Within ωB97M-V//ωB97X-D3(BJ), SnCl(OH)₂ → Sn(OH)₂ + Cl (gas phase) (remark: not checked against measurements) is found to have a bond dissociation energy at 0 K of 1.82 eV.

Within B2GP-PLYP-D3(BJ)//ωB97X-D3(BJ), bond scission in a free Ga(SiH₃)₃ molecule to form Ga(SiH₃)₂ and SiH₃ (remark: not checked against measurements) is found to have a bond dissociation energy at 0 K of 2.81 eV.